DFT results

Within PBEsol, Li5SbO in F-43m, cubic (using the Li5BiO cell parameters) is found to have a calculated bandgap energy of 0.69 eV.
Within PBE, Co2RhNiP2 (cobalt rhodium nickel phosphide) in P-62m, hexagonal (remark: doubtful) is found to have an electronic DOS in a window of about ±0.4 eV centered on the Fermi energy of 0.797 states/eV per atom and a spin polarisation in the vicinity of the Fermi level of -44.02 %.